DFT results

At the rev-vdW-DF2 level, the band of the Hf-N stretch of N bonded to two C and Hf (mixed with the rock of CH3 bonded to C; skeletal bend at N bonded to two C and Hf; the higher in wavenumber of 2 such; one mode per cell) at the reacting site before the step O-H* + O-Hf(NEtMe)3* → (O)2Hf(NEtMe)2* + HNEtMe (earlier: Hf(NEtMe)4 binds at O-H and loses NEtMe as HNEtMe) on amorphous SiO2 with 4.1 OH per nm² (1.5 nm² cell) (remark: not checked against measurements; one small patch, and a learned potential made the glass) shows an IR intensity per cell with the field normal to the surface of 13 km/mol.
At the r2SCAN+rVV10 level, the band of the antisymmetric C-H stretch of CH3 bonded to N (the lower in wavenumber of 2 such; one mode per cell) at the reacting site after the step Hf(NEtMe)4 → Hf(NEtMe)3* + NEtMe* on pristine Si(100) in the p(2×2) asymmetric-dimer structure (1.2 nm² cell) (remark: not checked against measurements; this method's intensities are noisy on Si and Ge, and weak ones by twofold or more; the product may have lower forms) shows an IR intensity per cell with the field normal to the surface of 9.6 km/mol.